First-principles data

According to r2SCAN-D4/SMD//B3LYP-D4, aqueous-phase Si-N cleavage by HF + H3PO4 in Si(NHSiH3)2(NH2)-NHSiH3 (SiN cluster model) (reactants plus 3 explicit H2O, preformed etchant complex conc. 1 M, associative mechanism) (remark: this method missed its lab check) has a ΔG_PC relative to isolated reactants (T = 25 °C) of -94.2 kJ mol⁻¹.

According to PBE0-D3(BJ)/SMD//B3LYP-D4, the aqueous cleavage of the Ti-O bond of Ti(OH)2F-OTi(OH)3 (a cluster model of TiO2) by F⁻ (3 further explicit waters, etchant at 1 mol/L, a path on which the metal first binds the new group) (remark: this method missed its lab check; includes the metal's uptake of water; the metal may hold too few waters; forms with a further bridge, which can be much lower, were left out) has a ΔG_PC relative to isolated reactants (T = 25 °C) of 6.9 kJ mol⁻¹.

According to DLPNO-CCSD(T)/CBS//B3LYP-D4 plus ωB97M-V/SMD solvation, the NH3-promoted aqueous hydrolysis of the Si-Si bond of SiHF2-SiH3 (Si cluster model) (3 additional explicit water molecules, 1 M etchant, associative mechanism) (remark: this method missed its lab check) has a ΔG_PC relative to isolated reactants (T = 25 °C) of -131.5 kJ mol⁻¹.

At the r2SCAN-D4/SMD//B3LYP-D4 level, the aqueous cleavage of the Si-O bond of SiF3-OSiH3 (a cluster model of SiO2) by acid hydrolysis with H3O⁺ (6 further explicit waters, etchant at 1 mol/L, associative path) (remark: this method missed its lab check; probably too high, as the hydronium must stay beside the bond) shows a ΔG_PC relative to isolated reactants (T = 25 °C) of 27.7 kJ mol⁻¹.

At the r2SCAN-D4/SMD//B3LYP-D4 level, the aqueous cleavage of the W-O bond of WO2(OH)-OWO2OH (a cluster model of WO3) by two HF (3 further explicit waters, etchant at 1 mol/L, its parts already together, a path on which the metal first binds the new group) (remark: this method missed its lab check; includes the metal's uptake of water; the metal may hold too few waters; forms with a further bridge, which can be much lower, were left out) shows a ΔG_PC relative to isolated reactants (T = 25 °C) of -53.0 kJ mol⁻¹.

At the ωB97M-V/C-PCM//B3LYP-D4 level, the aqueous cleavage of the Ga-O bond of Ga(OH)2(H2O)-OGa(OH)2(H2O) (a cluster model of Ga2O3) by HF2⁻ (3 further explicit waters, etchant at 1 mol/L, a path on which the metal first binds the new group) (remark: this method missed its lab check; includes the metal's uptake of water; the metal may hold too few waters; forms with a further bridge, which can be much lower, were left out) shows a ΔG_PC relative to isolated reactants (T = 25 °C) of -37.2 kJ mol⁻¹.

According to PBE0-D3(BJ)/SMD//B3LYP-D4, the aqueous cleavage of the Si-Ge bond of Si(OH)2-Ge on an edge of a ten-atom cage cut from silicon and capped with H, as on a (100) face, with Si elsewhere (a cluster model of SiGe) by HF2⁻ (3 additional explicit water molecules, 1 M etchant, associative mechanism) (remark: this method missed its lab check) has a ΔG_PC relative to isolated reactants (T = 25 °C) of -51.8 kJ mol⁻¹.

According to LC-ωPBE-D3(BJ)/SMD//B3LYP-D4, the breaking of the germanium-germanium bond in Ge(GeH3)(OH)2-GeH3 (a molecular model of germanium) by the HF2⁻ ion in water (4 additional explicit water molecules, 1 M etchant, associative mechanism) (remark: this method missed its lab check) has a ΔG_PC relative to isolated reactants (T = 25 °C) of 14.5 kJ mol⁻¹.

According to PBE0-D3(BJ)/SMD//B3LYP-D4, the aqueous cleavage of the Ge-Ge bond of Ge(OH)3-GeH3 (a cluster model of germanium) by HF2⁻ with NH4⁺ (3 further explicit waters, etchant at 1 mol/L, its parts already together, associative path) (remark: this method missed its lab check) has a ΔG_PC relative to isolated reactants (T = 25 °C) of 5.8 kJ mol⁻¹.

According to LC-ωPBE-D3(BJ)/SMD//B3LYP-D4, the aqueous cleavage of the Zr-N bond of ZrF3-NH2 (a cluster model of the oxidised surface of a nitride of Zr) by HF2⁻ (3 further explicit waters, etchant at 1 mol/L, a path on which the metal first binds the new group) (remark: this method missed its lab check; includes the metal's uptake of water; the metal may hold too few waters) has a ΔG_PC relative to isolated reactants (T = 25 °C) of -208.5 kJ mol⁻¹.

At the ωB97M-V/SMD//B3LYP-D4 level, H3PO4-mediated Ge–O cleavage of Ge(OH)3-OSiH3 in water (cluster model for the oxide of SiGe) (4 additional explicit water molecules, 1 M etchant, associative mechanism) (remark: this method missed its lab check) shows a ΔG_PC relative to isolated reactants (T = 25 °C) of 22.0 kJ mol⁻¹.

According to PBE0-D3(BJ)/SMD//B3LYP-D4, the aqueous cleavage of the Si-O bond of Si(OH)3-OH by H3PO4 (2 further explicit waters, etchant at 1 mol/L, associative path) (remark: this method missed its lab check) has a ΔG_PC relative to isolated reactants (T = 25 °C) of 2.7 kJ mol⁻¹.

At the ωB97M-V/SMD//B3LYP-D4 level, HF-mediated Ge–O cleavage of Ge(OH)3-OSiH3 in water (cluster model for the oxide of SiGe) (no further explicit solvent waters, etchant at 1 M, associative pathway) (remark: this method missed its lab check) shows a ΔG_PC relative to isolated reactants (T = 25 °C) of 4.7 kJ mol⁻¹.

At the ωB97M-V/C-PCM//B3LYP-D4 level, the reaction of the HF2⁻ anion with SiH2(GeH3)–GeH3 (model compound for SiGe) that cleaves the Si–Ge linkage in water (no further explicit solvent waters, etchant at 1 M, associative pathway) (remark: this method missed its lab check; with so few waters the separated reactants lie too high, so the etchant seems too reactive) shows a ΔG_PC relative to isolated reactants (T = 25 °C) of -68.4 kJ mol⁻¹.

At the ωB97M-V/SMD//B3LYP-D4 level, the aqueous cleavage of the Si-Ge bond of Si(OH)2F-GeH3 (a cluster model of SiGe) by water (3 further explicit waters, in pure water, associative path) (remark: this method missed its lab check) shows a ΔG_PC relative to isolated reactants (T = 25 °C) of -92.5 kJ mol⁻¹.

According to r2SCAN-D4/SMD//B3LYP-D4, aqueous-phase scission of the silicon–oxygen bond in SiF3-OSiF3 (a molecular model for SiO2) by H3PO4 (3 additional explicit water molecules, 1 M etchant, associative mechanism) (remark: this method missed its lab check) has a ΔG_PC relative to isolated reactants (T = 25 °C) of 12.1 kJ mol⁻¹.

According to ωB97M-V/C-PCM//B3LYP-D4, the aqueous cleavage of the Sn-O bond of Sn(OH)3-OSn(OH)3 (a cluster model of SnO2) by HF (1 further explicit water, etchant at 1 mol/L, a path on which the metal first binds the new group) (remark: this method missed its lab check; includes the metal's uptake of water; the metal may hold too few waters; forms with a further bridge, which can be much lower, were left out) has a ΔG_PC relative to isolated reactants (T = 25 °C) of -28.2 kJ mol⁻¹.

According to ωB97M-V/C-PCM//B3LYP-D4, the cleavage of the Si-N bond in Si(NH2)3-NH2 (a Si3N4 model cluster) by aqueous F⁻ (6 additional explicit water molecules, 1 M etchant, associative mechanism) (remark: this method missed its lab check) has a ΔG_PC relative to isolated reactants (T = 25 °C) of -18.3 kJ mol⁻¹.

According to LC-ωPBE-D3(BJ)/SMD//B3LYP-D4, the breaking of the Hf-O bond by HF(aq) in hafnium silicate modeled as the cluster Hf(OSiH3)2(OH)-OSiH3 (3 additional explicit waters, etchant concentration 1 mol/L, via initial coordination of the entering group to the metal) (remark: this method missed its lab check; includes the metal's uptake of water; the metal may hold too few waters; forms with a further bridge, which can be much lower, were left out) has a ΔG_PC relative to isolated reactants (T = 25 °C) of -67.7 kJ mol⁻¹.

According to ωB97M-V/SMD//B3LYP-D4, the Si-Si bond-breaking attack of OH⁻(aq) on the Si(OH)3-SiH2SiH3 cluster model of silicon (3 additional explicit water molecules, 1 M etchant, associative mechanism) (remark: this method missed its lab check) has a ΔG_PC relative to isolated reactants (T = 25 °C) of -116.9 kJ mol⁻¹.

According to LC-ωPBE-D3(BJ)/SMD//B3LYP-D4, the silicon nitride wet-etch step in which two HF molecules cleave the Si-N bond of the model cluster Si(NH2)2(OH)-N(SiH3)2 in water (reactants plus 3 explicit H2O, preformed etchant complex conc. 1 M, associative mechanism) (remark: this method missed its lab check) has a ΔG_PC relative to isolated reactants (T = 25 °C) of -129.3 kJ mol⁻¹.

At the PBE0-D3(BJ)/SMD//B3LYP-D4 level, aqueous-phase scission of the molybdenum–oxygen bond in MoO2(OH)-OMoO2OH (a molecular model for MoO3) by H3PO4 (2 additional explicit waters, etchant concentration 1 mol/L, via initial coordination of the entering group to the metal) (remark: this method missed its lab check; includes the metal's uptake of water; the metal may hold too few waters; forms with a further bridge, which can be much lower, were left out) shows a ΔG_PC relative to isolated reactants (T = 25 °C) of 5.5 kJ mol⁻¹.

At the LC-ωPBE-D3(BJ)/SMD//B3LYP-D4 level, the reaction of the HF2⁻ anion with GaCl2(H2O)–NHGa(OH)2(H2O) (model compound for GaN) that cleaves the Ga–N linkage in water (3 additional explicit waters, etchant concentration 1 mol/L, via initial coordination of the entering group to the metal) (remark: this method missed its lab check; includes the metal's uptake of water; the metal may hold too few waters; forms with a further bridge, which can be much lower, were left out) shows a ΔG_PC relative to isolated reactants (T = 25 °C) of -27.1 kJ mol⁻¹.

According to PBE0-D3(BJ)/SMD//B3LYP-D4, the reaction of Si(OSiH3)2(OH)–OSiH3 (model compound for SiO2) with H3PO4 and the H3O⁺ ion that cleaves the Si–O linkage in water (reactants plus 3 explicit H2O, preformed etchant complex conc. 1 M, associative mechanism) (remark: this method missed its lab check) has a ΔG_PC relative to isolated reactants (T = 25 °C) of 35.6 kJ mol⁻¹.

At the LC-ωPBE-D3(BJ)/SMD//B3LYP-D4 level, aqueous-phase scission of the gallium–antimony bond in GaCl2(H2O)-SbH2 (a molecular model for GaSb) by H3PO4 (3 additional explicit waters, etchant concentration 1 mol/L, via initial coordination of the entering group to the metal) (remark: this method missed its lab check; includes the metal's uptake of water; the metal may hold too few waters) shows a ΔG_PC relative to isolated reactants (T = 25 °C) of -4.6 kJ mol⁻¹.

At the LC-ωPBE-D3(BJ)/SMD//B3LYP-D4 level, the reaction of the HF2⁻ anion with SiF3–OSi(OH)3 (model compound for SiO2) that cleaves the Si–O linkage in water (no further explicit solvent waters, etchant at 1 M, associative pathway) (remark: this method missed its lab check; with so few waters the separated reactants lie too high, so the etchant seems too reactive) shows a ΔG_PC relative to isolated reactants (T = 25 °C) of -40.9 kJ mol⁻¹.

At the LC-ωPBE-D3(BJ)/SMD//B3LYP-D4 level, the reaction of the HF2⁻ anion with Zr(OH)3–OZr(OH)3 (model compound for ZrO2) that cleaves the Zr–O linkage in water (6 additional explicit waters, etchant concentration 1 mol/L, via initial coordination of the entering group to the metal) (remark: this method missed its lab check; includes the metal's uptake of water; the metal may hold too few waters; forms with a further bridge, which can be much lower, were left out) shows a ΔG_PC relative to isolated reactants (T = 25 °C) of -132.6 kJ mol⁻¹.

According to LC-ωPBE-D3(BJ)/SMD//B3LYP-D4, the aqueous cleavage of the Si-N bond of SiCl(OH)2-NHSiH3 (a cluster model of nitride with leftover Cl) by H2F3⁻ (3 additional explicit water molecules, 1 M etchant, associative mechanism) (remark: this method missed its lab check) has a ΔG_PC relative to isolated reactants (T = 25 °C) of -30.9 kJ mol⁻¹.

At the PBE0-D3(BJ)/SMD//B3LYP-D4 level, the wet chemical oxidation of the Ga-P bond in GaP (cluster model Ga(OH)2(H2O)-PH2) by aqueous H2O2 (explicit solvation by 4 extra waters, 1 molar etchant, oxidation in more than one elementary step) (remark: this method missed its lab check; includes the metal's uptake of water; the metal may hold too few waters) shows a ΔG_PC relative to isolated reactants (T = 25 °C) of -339.0 kJ mol⁻¹.

According to ωB97M-V/C-PCM//B3LYP-D4, the aqueous cleavage of the Si-Si bond of Si(SiH3)(OH)2-SiH3 (a cluster model of silicon) by OH⁻ (no further explicit waters, etchant at 1 mol/L, associative path) (remark: this method missed its lab check; with so few waters the separated reactants lie too high, so the etchant seems too reactive) has a ΔG_PC relative to isolated reactants (T = 25 °C) of -171.9 kJ mol⁻¹.

According to ωB97M-V/C-PCM//B3LYP-D4, the aqueous cleavage of the Ga-O bond of Ga(OH)2(H2O)-OIn(OH)2(H2O) (a cluster model of an oxide of In, Ga, Zn or Sn, such as IGZO or ITO) by HCl (3 further explicit waters, etchant at 1 mol/L, its parts already together, a path on which the metal first binds the new group) (remark: this method missed its lab check; includes the metal's uptake of water; the metal may hold too few waters; forms with a further bridge, which can be much lower, were left out) has a ΔG_PC relative to isolated reactants (T = 25 °C) of -99.3 kJ mol⁻¹.

According to LC-ωPBE-D3(BJ)/SMD//B3LYP-D4, the wet-etch step in which aqueous F⁻ breaks the Si-O bond of the SiO2 cluster model SiF3-OSiH3 (4 additional explicit water molecules, 1 M etchant, associative mechanism) (remark: this method missed its lab check) has a ΔG_PC relative to isolated reactants (T = 25 °C) of -21.2 kJ mol⁻¹.